First-principles data

Within r2SCAN+rVV10, PdCl4 in C2/c, monoclinic is found to have an electron mass 11° off the ab-plane normal of 1.6 m_e, an effective electron mass at 11° to the a direction of 6.5 m_e and an effective mass of electrons along the crystallographic b axis of 9.8 m_e.

Within r²SCAN, NaLaTi2O6 in Pmn21 is found to have a m_e*[100] of 0.57 m_e, an effective mass of electrons along the crystallographic b axis of 1.2 m_e and a conduction-band effective mass along c of 1.4 m_e.